Calculated properties

Within r²SCAN with semicore states, an O atom (bonded to 2 In and 1 Ga at 1.85 to 2.16 Å) in amorphous InGaZnO4 generated with a cooling rate of 3 K/ps (pristine, quenched model 2) (remark: such values missed their lab check; a learned potential made the glass) is found to have a quadrupole coupling C_Q of ¹⁷O of -3.80 MHz.